Calculated properties

* theta-Al2O3, magnesium–gallium complex (Mg_Al–Ga_Al), charge +1, spin 1, on the Al site with 4 O at a mean 1.77 Å and the Al site with 6 O at a mean 1.93 Å, about C1 symmetry: DD-PBE0 on HSE06 geometries summed spin population Σρ(Al) -0.03 electrons, summed spin population Σρ(Ga) 0.00 electrons, summed spin population Σρ(Mg) -0.01 electrons, summed spin population Σρ(O) 2.03 electrons
* AlN, lithium–boron complex (Li_Al–B_Al), q = 0, S = 1, approximate C1 symmetry: DD-PBE0 on HSE06 geometries summed spin population Σρ(Al) 0.01 electrons, summed spin population Σρ(B) -0.01 electrons, summed spin population Σρ(Li) 0.06 electrons, summed spin population Σρ(N) 1.95 electrons